C on Si's site with added H near the interface of SiO2 on the polar faces of 4H-SiC, 5.8 Å into the 4H-SiC from interface 1, the Si face, (0001), of 4H-SiC against SiO2 by HSE06 (remark: one site in one model; not checked against measurements) => binding energy (positive if bound) relative to interstitial H 7.0 Å into the 4H-SiC (Fermi level at the CBM of 4H-SiC) 1.05 eV